First-principles data

At the TASK level, H interstitial near the nitrided SiO₂/4H-SiC interface on the polar faces (4.7 Å into the 4H-SiC from interface 2, the C face, (000-1), of 4H-SiC against nitrided SiO2, bonded to 1 C at charge +1, bonded to 4 Si at charge -1) (remark: one site in one model; shallow levels aren't counted; its depth differs with its charge) shows a stable charge state q at EF = EV (4H-SiC) of 1 e and a q(EF = EC), 4H-SiC of -1 e.